First-principles data

crystal  space group  system  theory  remark  result
Ti2WB6  C2/m  -  r²SCAN  -  net spin moment 0.00 μB per atom
strontium scandate  Fd-3m  -  r²SCAN  -  calculated Eg 4.07 eV
TlAg6Te4  I4/mmm  (001) facet  RPBE  -  OOH adsorption energy (RPBE) 4.38 eV
BaLaPr2Ni4  P21/m  no spin  r²SCAN  -  mass per unit volume 6.75 g/cc; DOS at the Fermi level 0.713 per eV per atom
trimethylgermanium dimethylamide (120 °C)  -  -  Ours   (PBE-D3)  -  energy of the transition state on the oxide 0.00 eV; reaction energy on the oxide surface -0.55 eV; decimal logarithm of the selectivity in favour of oxide 9.60
Σ3(112) grain boundary in tantalum with segregated boron  -  -  Ours   (PBE)  -  grain boundary formation energy -0.208 J/m2; segregation energy E_seg -0.675 eV per solute; segregation energy E_seg of the most weakly bound solute atom -0.675 eV; GB expansion 0.302 Å
half-Heusler LiGaSi  -  -  r2SCAN+rVV10  -  E_form -0.23 eV/atom
surface with H-Si-O-Si-Br dimer units at a strain of +2%  -  -  r2SCAN ΔSCF with a full core hole  -  Si 2p core-level shift of the right atom 1.59 eV
surface with F–Si(NH)–O–Si–OCH3 dimers  -  -  VASP (PBE, initial state)  -  N 1s chemical shift -0.49 eV; Si 2p core-level shift of the right atom 0.82 eV
SrNdNi2  R3m  -  r²SCAN  4f moments left out; the magnetic order is undecided  net spin moment 0.01 μB per atom
RaYS2  R-3m  -  r²SCAN  -  net spin moment 0.00 μB per atom
4H polytype of SiC containing 10^17.8 Al dopant atoms/cm³ after growth at 1875 °C in a 10^−1.7 bar hydrogen ambient with anion share 1  -  -  HSE06 with charged-cell correction  hydrogen from H2 or its compound with the anion, whichever gives it the lower chemical potential  acceptor ionization energy 0.213 eV
YGeCl5  P2_1/m  (001) facet  r2SCAN+D4  -  E_surf 0.14 J/m2
Tm3Cu4Sn4  C2/m  (20-1) surface  r²SCAN  on (20−1), nearest to Sn and Tm  Ea(NH3* dissociation, r2SCAN) 1.21 eV; E_ads(dissociated NH3, adjacent fragments, r2SCAN) -0.54 eV; transition-state energy ETS for dissociative adsorption of NH3 (r²SCAN) -0.07 eV
LiBaPt  Pnma  (101) facet  r²SCAN  -  E_surf 0.55 J/m2
CsNaBC3  R-3m  -  r2SCAN+rVV10  -  cell volume per atom 31.6 Å³/atom
thallium(I) fluoride  Pbcm  -  vdW-DF-cx  -  net spin moment 0.00 μB per atom
BeSiAsI  P-3m1  -  HSE06+D3  -  E_form -0.04 eV/atom
Co2PtCu  P-3m1  -  r²SCAN  the magnetic order is undecided  net spin moment 0.00 μB per atom
CaHgO2  R-3m  -  r2SCAN+rVV10  -  mass per unit volume 6.68 g/cc; E_hull (compound itself excluded from the hull) -90 meV atom⁻¹; cohesive energy of the solid 4.12 eV/atom
TmNi4Au  F-43m  (111) facet  RPBE  -  C adsorption energy (RPBE) 1.87 eV; O adsorption energy (RPBE) -0.59 eV; carbon adsorption energy minus oxygen adsorption energy calculated with the RPBE functional 2.47 eV
Ir2In2B  Immm  -  r²SCAN  -  E_form -0.29 eV/atom
Sr2Ir  Fm-3m  (331) facet  GGA-PBE  -  electron work function 2.61 eV
ZrNiSiAs  P4/nmm  -  r²SCAN  -  E_form -0.75 eV/atom